Simulation summary

| Crystal | Space group | Theory | Calculated band-gap energy [eV] |
|---|---|---|---|
| Cd2UOsO8 | #65 | DFT-r2SCAN | 0.34 |